Simulation summary

GGA-PBE gives orthorhombic Ce₄AuAgCu₂ [No. 47] a DOS within ~0.2 eV of E_F of 2.375 states/eV per atom.
r2SCAN meta-GGA gives orthorhombic AuTe₂Cl [No. 63] (at 2 GPa) (remark: doubtful) a DOS within ~0.2 eV of E_F of 0.068 states/eV per atom.